DFT results

hexagonal Hf₄Be₄AlGe₃ [P6̄m2] by PBEsol → ρ 9.44 g cm⁻³, decomposition energy (negative if stable) 34 meV atom⁻¹, DOS at the Fermi level 0.31 per eV per atom